Ir7Rh (Fm-3m), neutral Ir vacancy (next to 12 Ir), 32-atom cell, Rh-rich; PBEsol (remark: doubtful); formation energy E_f: 2.00 eV
Rh₃NiAl₄ (P4/mmm, No. 123), neutral aluminum-on-nickel antisite, relative to the pure elements, supercell of 32 atoms; PBEsol; formation energy E_f: 1.65 eV
LiSrP (P4/nmm, No. 129), neutral strontium monovacancy, relative to the pure elements, supercell of 24 atoms; MS-PBEl; formation energy E_f: 3.78 eV
RhZn₂Al₆ (P31m, No. 157), neutral aluminum monovacancy (13-fold site), relative to the pure elements, supercell of 27 atoms; HSE06 (remark: doubtful: it includes the strain energy of another functional's geometry); formation energy E_f: 0.51 eV